When low-density amorphous InGaZnO4 (5.24 g/cm³) with one O atom replaced by F (on O site, pre-defect bond distances to Ga/In/In = 1.87/2.11/2.15 Å) is calculated with r²SCAN (remark: a learned potential made the glass; not checked against measurements; one site in one model; in a larger cell the conduction band may take its electrons), the (1-/1+) defect level below the bottom of the conduction band is -0.82 eV.